{"compound": "La2SiO5", "space_group": "P21/c", "method": "r2SCAN meta-GGA", "elongation of the crystal's equilibrium form": 1.1, "flatness of the Wulff polyhedron": 1.12, "percentage of total facet area from the dominant form in the equilibrium morphology [%]": 25, "⟨γ⟩_Wulff [J m⁻²]": 0.91, "formation energy of a 5 nm nanoparticle [eV/atom]": -3.494, "sphericity of the equilibrium crystal shape": 0.91}
{"compound": "orthorhombic LaLuO3", "method": "r2SCAN meta-GGA", "elongation of the crystal's equilibrium form": 1.038, "flatness of the Wulff polyhedron": 1.04, "⟨γ⟩_Wulff [J m⁻²]": 1.23, "formation energy of a 5 nm nanoparticle [eV/atom]": -3.639, "sphericity of the equilibrium crystal shape": 0.93}